Simulation summary

Calculations on a sheet of WMoSe3Te (space group C2/m) (2 layers) with vdW-DF2 yield a m$_h$* (harmonic average over directions) of 1.138 m0.

Calculations on CdSnI$_2$Br$_2$ (space group C2/m) with LDA yield a m$_h$* (harmonic average over directions) of 0.962 m0.

With PBEsol, we obtain for ScZr$_2$TaO$_8$ (space group I$\bar{4}$) a m$_h$* (harmonic average over directions) of 1.699 m0.

Calculations on a sheet of InSe (space group R3m) (1 layer) with LDA yield a m$_h$* (harmonic average over directions) of 3.715 m0.

With AM05, we obtain for In$_2$GaAsP$_2$ (space group Cc) a m$_h$* (harmonic average over directions) of 0.119 m0.

Calculations on La$_2$HfTiO$_7$ (space group Imma) with PBE (remark: doubtful) yield a m$_h$* (harmonic average over directions) of 0.670 m0.

With PBEsol, we obtain for Cs$_2$PbGeCl$_6$ (space group Fm$\bar{3}$m) a m$_h$* (harmonic average over directions) of 0.120 m0, a Hill shear modulus of 12.26 GPa, an E$_{VRH}$ of 32.07 GPa, a highest zone-center phonon frequency of the computed cell of 257.6 cm⁻¹, a Poisson's ratio (Hill) of 0.307 and a polycrystalline longitudinal sound velocity of 3.332 km/s.

With PBEsol, we obtain for GaAlAsSb (space group Cm) a m$_h$* (harmonic average over directions) of 0.080 m0.

Calculations on ordered Cs$_{0.5}$Rb$_{0.5}$PbCl$_{1.5}$I$_{0.5}$Br (space group Pmm2) with PBE yield a m$_h$* (harmonic average over directions) of 0.200 m0.

Calculations on Al4As2PSb (space group Pm) with PBEsol yield a m$_h$* (harmonic average over directions) of 0.240 m0 and an E$_{mix}$ (ref. Al$_4$As$_3$Sb and Al$_4$P$_3$Sb, both Amm2) of 2.361 meV/atom.

With r2SCAN, we obtain for NaAg$_3$I$_4$ (space group P$\bar{4}$3m) a m$_h$* (harmonic average over directions) of 0.642 m0.

With LAK, we obtain for ScNbN$_2$Br$_2$ (space group Pmm2) (remark: doubtful) a m$_h$* (harmonic average over directions) of 0.500 m0.

With LDA, we obtain for ordered Al$_{0.75}$Ga$_{0.25}$Te$_{0.5}$Se$_{0.5}$ (space group P3m1) a m$_h$* (harmonic average over directions) of 0.267 m0 and an E$_{mix}$ (ref. Ga$_2$TeSe and Al$_2$TeSe, both P$\bar{6}$m2) of -16.93 meV/atom.

With mBJ, we obtain for MgPbHfTiO$_6$ (space group R3m) a m$_h$* (harmonic average over directions) of 1.481 m0.

Calculations on NaLiTa2O6 (space group Cmmm) with PBE yield a m$_h$* (harmonic average over directions) of 1.634 m0.

With PBEsol, we obtain for Na$_3$YIn$_2$S$_6$ (space group C2/m) (remark: doubtful) a m$_h$* (harmonic average over directions) of 1.461 m0.